## Ti3Ru3P2S (P-6), (10-10) surface
r2SCAN+rVV10 results
γ$_{surf}$: 2.15 J m⁻²

## ZnMnMo$_{3}$O$_{8}$(11$\bar{2}$4) (P6$_{3}$mc)
r2SCAN+U results
γ$_{surf}$: 1.18 J m⁻²

## Cu$_{4}$Hg$_{2}$Zn(02$\bar{2}$1) (R$\bar{3}$)
DFT-r2SCAN results
γ$_{surf}$: 1.01 J m⁻²

## potassium metatantalate (KTaO$_{3}$) (Pm$\bar{3}$m), (100) face
DFT-r2SCAN results
remark: may be polar
γ$_{surf}$: 1.56 J m⁻²

## FeAl$_{3}$N$_{4}$(11$\bar{2}$0) (P6$_{3}$mc)
DFT-PBEsol results
γ$_{surf}$: 2.02 J m⁻²

## LiGa2 (Imma), (010) surface, another cut
DFT-r2SCAN results
γ$_{surf}$: 0.58 J m⁻²

## BaMgO$_{2}$(01$\bar{1}$1) (P3$_{1}$21)
DFT-r2SCAN results
γ$_{surf}$: 1.08 J m⁻²

## HfNb$_{3}$C$_{4}$(10$\bar{1}$2) (P$\bar{3}$m1)
DFT-PBEsol results
γ$_{surf}$: 2.71 J m⁻²